First-principles data

[rev-vdW-DF2] atomic H adsorbed on Ru(0001) precovered with 2.0 tmm per nm², 1.02 nm² cell, tmm: trimethylenemethane: closest H(ads)–Ru(surf) contact = 1.90 Å
[rev-vdW-DF2] atomic hydrogen adsorbed on the Al-terminated (100) surface of RuAl with 22.3 preadsorbed ruthenium atoms per nm², 1.07 nm² cell (remark: the surface itself rearranges; the layer rearranges into a lower form than its reference; the layer is metastable): closest H(ads)–Ru(surf) contact = 1.79 Å
[r2SCAN+rVV10] tBuCOOH adsorbed on bare RuO2(110), coverage 0.85 per nm², intact (remark: the slab's magnetism is unchecked; the slab's magnetism is probably much exaggerated; at best metastable, as a reacted form is lower in r2SCAN+rVV10): shortest bond length between an H atom of the adsorbate and an Ru atom of the surface = 2.22 Å, largest C-H bond length change upon adsorption = 0.013 Å, largest C-C bond length change, adsorbed minus free molecule = 0.010 Å